## PbY₂Si [#38]
optB86b-vdW results
formation enthalpy: -0.62 eV atom⁻¹